Calculated properties

| Crystal | Symmetry | System | Method | Result |
|---|---|---|---|---|
| orthorhombic yttrium tantalum niobium oxide (Y2TaNbO8) | C222 | - | PBE0@PBE | calculated lowest direct band-gap energy E_dir 4.696 eV |
| MgFeF4 | Cmmm | -1.5% uniaxial strain along [001] | B3LYP | net spin moment 0.67 μB per atom |
| rhombohedral CsZnAs3O6 | R3 | - | r²SCAN+D3(BJ) | effective mass of electrons 0.91 mₑ |
| YSc6InN8 | Cmmm | +1.5% biaxial strain in the (001) plane | PBE | reciprocal of the direction-averaged inverse hole effective mass 0.378 mₑ; elastic strain energy 6.808 meV per atom; average in-plane stress (σxx + σyy)/2 (tensile > 0) 6.004 GPa |
| trigonal CoVAsP | P3m1 | pressure: 1.5 GPa | PBEsol | cell volume per atom 13.1 Å³ per atom |
| orthorhombic calcium magnesium vanadium oxide (CaMgV2O6) | Cmcm | - | PBE+U | lattice parameter a 7.345 Å; b lattice parameter 7.768 Å; lattice constant c 7.617 Å |
| trigonal Cu6SeS5 | P3m1 | - | WC | calculated energy gap 0.00 eV |
| Chevrel-phase Mo6AgS8 | - | - | PET-MAD-S 1.6 (machine-learned potential) | cell volume per atom 18.7 Å³ per atom |
| monoclinic lead tin titanium sulfide (Pb2SnTiS6) | Pm | - | LDA | density of states within about 0.2 eV of the Fermi energy 0.114 states/eV per atom |
| Ga5P3As2 | R3m | -1% uniaxial strain along [0001] | PBEsol | elastic strain energy 1.067 meV per atom; σ (uniaxial, tension positive) -1.496 GPa |
| LuCu5 | F-43m | - | PBEsol | cell volume per atom 13.6 Å³ per atom |
| trigonal Tl2Ga2SSe3 | P3m1 | - | PBE+D3(BJ) | enthalpy of formation -0.33 eV/atom |
| hexagonal hafnium sulfide (Hf2S) | P63/mmc | - | PET-MAD-S 1.6 (machine-learned potential) | softest optical mode frequency at q = 0 (negative if unstable) 73.30 cm-1 |
| tetragonal CSi3 | P-4m2 | - | GFN1-xTB (tight binding) | cell volume per atom 16.0 Å³ per atom |
| tetragonal lithium zinc oxide (Li6ZnO4) | P42/nmc | - | PET-OMAD-S (machine-learned potential) | softest optical mode frequency at q = 0 (negative if unstable) 133.4 cm-1 |
| cubic CsPbF3 | Pm-3m | +1% uniaxial deformation along [001], cell otherwise fixed | CHGNet 0.3.0+D3(BJ) (machine-learned potential) | elastic strain energy 0.537 meV per atom; σ (uniaxial, tension positive) 0.722 GPa |